Computed values

trigonal S4SnTi (P-3m1, trigonal), neutral V_S center (site 1 of 4), 36 atoms/cell; r²SCAN+D3(BJ); net spin moment of the cell: 2 μB; largest spin moment on one atom: 0.504 μB
trigonal MoTa5(10-10) slab (P-3m1, trigonal), 4.0 Å thick layer; DFT (LDA); work function: 3.83 eV
trigonal Cd2SeTe5Zn4 (P3m1, trigonal), neutral Cd_i center, 36 atoms/cell; DFT-HSE06; theoretical widest gap near the Fermi level: 0.677 eV; theoretical gap between filled and empty levels: 0.423 eV
tetragonal AlNi5Se2 (I4/mmm, tetragonal); PET-OMat-S (machine-learned potential) (remark: doubtful: it includes the strain energy of another functional's geometry); formation energy: -0.40 eV per atom
Sr6SeTe5 (C2/m); EV93 (remark: doubtful); electron effective mass: 0.40 electron masses
hexagonal Ba3Ga2In3 (P6_3/mmc, hexagonal), neutral V_Ba center (14-fold site), 32 atoms/cell; DFT-HSE06; density of states within about 0.4 eV of the Fermi level: 0.439 states/eV per atom
ZnGa2S2TeSe (P1); DFT-HSE06; electron effective mass: 0.20 electron masses
orthorhombic B3FeMn(001) slab (Cmcm, orthorhombic), 5.9 Å thick layer; DFT-PBEsol; work function: 5.53 eV
orthorhombic BaLa2Te4 (Cmcm, orthorhombic), Sb_Te center (next to 2 Ba and 2 La), on 1 of 16 sublattice sites; r²SCAN+D3(BJ)-ATM (remark: doubtful: it includes the strain energy of another functional's geometry); substitution energy: 2.37 eV
triclinic Bi4O11Ta2 (P-1, triclinic), Cd_Bi center (site 3 of 4), on 1 of 8 sublattice sites; MS1; net spin moment of the cell: 0.999 μB; largest spin moment on one atom: 0.181 μB
trigonal CN5Ti2W4 (P3m1, trigonal), neutral V_Ti center (next to 6 N), 48-atom simulation cell, with respect to the elemental phases; DFT-HSE06 (remark: doubtful: it includes the strain energy of another functional's geometry); formation energy: 3.11 eV
rhombohedral Ag4BaCa2La (R-3m, rhombohedral), neutral Ca_La center, 32-atom simulation cell, with respect to the elemental phases; DFT-PBEsol; formation energy: 0.12 eV